First-principles data

When the aqueous cleavage of the Si-O bond of SiF3-OSi(OSiH3)3 (a cluster model of SiO2) by HF with H3O⁺ (3 further explicit waters, etchant at 1 mol/L, its parts already together, an alternative to the lowest path found, associative path) is calculated with PBE0-D3(BJ)/SMD//B3LYP-D4 (remark: this method missed its lab check), the activation free energy at 25 °C (largest rise from the reactants or any earlier minimum) is 52.4 kJ mol⁻¹.
We ran PBE0-D3(BJ)/SMD//B3LYP-D4 on wet-chemical oxidation by aqueous HO2⁻ of the Ge-H bond in Ge(GeH3)(OH)2-H (cluster model for germanium) (microsolvated by 3 additional waters, etchant at 1 mol L⁻¹, alternative to the lowest-energy path found, oxidation in a single step) (remark: this method missed its lab check; ωB97M-V's barriers for Ge and SiGe are far above those from measured etch rates) and found that its activation free energy at 25 °C (largest rise from the reactants or any earlier minimum) is 100.9 kJ mol⁻¹.
We ran LC-ωPBE-D3(BJ)/SMD//B3LYP-D4 on the scission of the Si-N bond of Si(NH2)2(OH)-NHSiH3 (a Si3N4 model cluster) by OH⁻ in aqueous solution (1 further explicit water, etchant at 1 mol/L, associative path) (remark: this method missed its lab check; with so few waters the separated reactants lie too high, so the etchant seems too reactive; ωB97M-V's Si-N barriers are far below those from measured etch rates) and found that its activation free energy at 25 °C (largest rise from the reactants or any earlier minimum) is 51.1 kJ mol⁻¹ and its common logarithm of the transition-state theory (TST) rate per bond per second in 1 molar etchant at 25 °C is 3.8.
We ran PBE0-D3(BJ)/SMD//B3LYP-D4 on the aqueous cleavage of the Zr-O bond of Zr(OH)3-OZr(OH)3 (a cluster model of ZrO2) by HF with H3O⁺ (3 further explicit waters, etchant at 1 mol/L, its parts already together, a path on which the metal first binds the new group) (remark: this method missed its lab check; the metal has fewer neighbors than in many solids, so may react far more easily than its film; the metal may hold too few waters; ωB97M-V's barriers on metals are below measured ones; forms with a further bridge, which can be much lower, were left out) and found that its activation free energy at 25 °C (largest rise from the reactants or any earlier minimum) is 42.7 kJ mol⁻¹ and its log10 of the reaction rate per bond in 1/s from the Eyring equation at 25 °C with the preassociated etchant complex at 1 M is 5.3.
When H3O⁺-assisted hydrolysis of SiF3–OSi(OH)3 (a cluster mimicking SiO2) at the Si–O bond in water (associative attack at 1 molar etchant, with 3 more water molecules included explicitly) is calculated with PBE0-D3(BJ)/SMD//B3LYP-D4 (remark: this method missed its lab check; probably too high, as the hydronium must stay beside the bond), the activation free energy at 25 °C (largest rise from the reactants or any earlier minimum) is 68.4 kJ mol⁻¹ and the common logarithm of the transition-state theory (TST) rate per bond per second in 1 molar etchant at 25 °C is 0.8.
When H2PO4⁻-assisted hydrolysis of the Si–N bond in Si(OH)3-NHSiH3 (a silicon nitride cluster model) in aqueous solution (3 additional explicit waters, etchant concentration 1 mol/L, associative mechanism, alternative to the lowest-energy path located) is calculated with LC-ωPBE-D3(BJ)/SMD//B3LYP-D4 (remark: this method missed its lab check; ωB97M-V's Si-N barriers are far below those from measured etch rates), the activation free energy at 25 °C (largest rise from the reactants or any earlier minimum) is 60.1 kJ mol⁻¹.
When HF-mediated Si–N bond breaking with H3O⁺ participation in the Si(NH2)3-NHSiH3 cluster model of SiN_x in aqueous media (3 more waters included explicitly, 1 mol dm⁻³ etchant with its components already associated, proceeds associatively, not by the lowest path found) is calculated with ωB97M-V/SMD//B3LYP-D4 (remark: this method missed its lab check; ωB97M-V's Si-N barriers are far below those from measured etch rates), the activation free energy at 25 °C (largest rise from the reactants or any earlier minimum) is 67.0 kJ mol⁻¹.
We ran DLPNO-CCSD(T)/CBS//B3LYP-D4 plus ωB97M-V/SMD solvation on the aqueous cleavage of the Si-Br bond of Si(SiH3)3-Br (a cluster model of silicon after a halogen's etch) by HF2⁻ (3 further explicit waters, etchant at 1 mol/L, associative path) (remark: this method missed its lab check; rough, as its top isn't a saddle) and found that its activation free energy at 25 °C (largest rise from the reactants or any earlier minimum) is 42.6 kJ mol⁻¹ and its common logarithm of the transition-state theory (TST) rate per bond per second in 1 molar etchant at 25 °C is 5.3.
When the aqueous oxidation of the Ge-Ge bond of Ge(OH)3-GeH3 (a cluster model of germanium) by H2O2 (3 further explicit waters, etchant at 1 mol/L, multistep oxidation) is calculated with r2SCAN-D4/SMD//B3LYP-D4 (remark: this method missed its lab check; ωB97M-V's barriers for Ge and SiGe are far above those from measured etch rates), the activation free energy at 25 °C (largest rise from the reactants or any earlier minimum) is 74.8 kJ mol⁻¹ and the common logarithm of the transition-state theory (TST) rate per bond per second in 1 molar etchant at 25 °C is -0.3.
We ran ωB97M-V/C-PCM//B3LYP-D4 on the aqueous cleavage of the Si-N bond of Si(NHSiH3)2(OH)-NHSiH3 (a cluster model of silicon nitride) by H2F3⁻ (3 further explicit waters, etchant at 1 mol/L, associative path) (remark: this method missed its lab check; ωB97M-V's Si-N barriers are far below those from measured etch rates) and found that its activation free energy at 25 °C (largest rise from the reactants or any earlier minimum) is 58.1 kJ mol⁻¹ and its common logarithm of the transition-state theory (TST) rate per bond per second in 1 molar etchant at 25 °C is 2.6.
We ran ωB97M-V/C-PCM//B3LYP-D4 on the oxidation of the Si–Ge bond in the SiGe cluster model Si(OH)3-GeH3 by H2O2 in aqueous solution (explicit solvation by 3 extra H2O, etchant conc. 1 M, nonconcerted oxidation, alternate mechanism to the lowest found) (remark: this method missed its lab check; ωB97M-V's barriers for Ge and SiGe are far above those from measured etch rates) and found that its activation free energy at 25 °C (largest rise from the reactants or any earlier minimum) is 93.0 kJ mol⁻¹.
When the breaking of the silicon–silicon bond in SiH(SiH3)2-SiH3 (a molecular model of silicon) by the F⁻ anion with the NH4⁺ cation in water (3 more waters included explicitly, 1 mol dm⁻³ etchant with its components already associated, proceeds associatively, not by the lowest path found) is calculated with PBE0-D3(BJ)/SMD//B3LYP-D4 (remark: this method missed its lab check; rough, as a constrained structure stands in for a saddle), the activation free energy at 25 °C (largest rise from the reactants or any earlier minimum) is 129.7 kJ mol⁻¹.